Crystal; Symmetry; Case; Functional; Remark; Result
CdBeSi2P4; No. 82; Dy substitutional on Cd (Dy_Cd); r2SCAN with HSE06 band edges; -; "number of unpaired electrons outside 4f shells in charge state +1 0.00; number of unpaired electrons outside 4f shells in charge state 0 1"
Ca2P2S6; No. 14; vacancy on the Ca sublattice (V_Ca), at the chemical potential limit most favorable to the defect; r2SCAN with HSE06 band edges; further charges may be stable; formation energy (EF = Eg/2) -0.13 eV
AlZnAsS; No. 160; vacancy on the Al sublattice (V_Al); r2SCAN with HSE06 band edges; -; "unpaired-electron count n_unp at a net charge of +3 0.00; unpaired-electron count n_unp at a net charge of +1 0.00; unpaired-electron count n_unp at a net charge of -2 1; unpaired-electron count n_unp at a net charge of -3 0.00"
cubic VSrO3; -; -; DFT (r2SCAN); -; "nearest-neighbour bond length d(V–O) 1.92 Å; nearest-neighbour bond length d(Sr–O) 2.72 Å"
weberite-type TaY3O7; No. 20; H at an interstitial site (H_i), at the chemical potential limit most favorable to the defect; r2SCAN with HSE06 band edges; -; formation energy (EF = Eg/2) 0.77 eV
Mg2SrN2; No. 164; S substitutional on N (S_N); r2SCAN with HSE06 band edges; -; "transition level ε(+/0) measured from the VBM 2.90 eV; transition level ε(+/0) measured down from the CBM 0.01 eV"
gamma-BiB3O6; No. 14; F substitutional on O (F_O), 4e site (0.23, 0.58, 0.94); hybrid DFT (HSE06); further charges may be stable; "transition level ε(+/-) measured from the VBM 4.07 eV; transition level ε(+/-) measured down from the CBM 0.87 eV"
β-Si3N4; P63/m; P on Si's site next to Si on N's site; DFT (r2SCAN); "some electrons of P_Si–Si_N(-3) may be the host's own; P_Si–Si_N can rearrange into a lower defect"; E_bind (P_Si²⁻ + Si_N⁻ ⇌ (P_Si–Si_N)³⁻, isolated defects minus complex) 3.39 eV
Sr2GeO4(011) surface; No. 14; outermost layer O, subsurface O, O and Ge; DFT (r2SCAN); -; surface relaxation Δz of the outer O atoms (relative to the slab center, outward positive) -0.18 Å
full-Heusler SnMnPd2(111) surface; -; outermost layer half a plane of Mn, subsurface Pd; DFT (r2SCAN); -; WF 3.8 eV
weberite-type La3TaO7; Cmcm; La vacancy, site 4a at 0 0 0; hybrid DFT (HSE06); By its imaginary polar vibration the perfect crystal would distort at 0 K, and these numbers are for the undistorted form; "transition level ε(3+/2+) measured from the VBM 0.67 eV; transition level ε(3+/2+) measured down from the CBM 4.33 eV"
Sb2Te2Se; No. 166; -; r2SCAN+rVV10; -; "exfoliation energy (E_exf) 19.6 meV/Å^2; E_exf per atom 60 meV/atom; ionization potential (IP) of the isolated layer 5.08 eV"
CoPd8; I4/mmm; (100) surface, ending in half a plane of CoPd2 over 3 Pd; DFT (r2SCAN); -; E_surf 1.9 J/m²
baddeleyite (ZrO2); -; Mg–Cl defect pair (Mg_Zr–Cl_O); hybrid DFT (HSE06); shallow levels aren't counted; "highest stable q 3 e; lowest stable charge state -2 e"
TaSbSe4; No. 12; -; r2SCAN+rVV10; -; "exfoliation energy (E_exf) 18.7 meV/Å^2; E_exf per atom 79 meV/atom; exfoliation energy relative to a lower-energy bulk stacking 19.0 meV/Å^2; N(EF) of the monolayer 0.20 per eV per atom; band overlap energy of an isolated layer 0.27 eV"
InAlN2; Pna21; Mg on In's site; DD-RSH-CAM; further charges may be stable; "transition level ε(0/-) measured from the VBM 0.96 eV; transition level ε(0/-) measured down from the CBM 2.23 eV"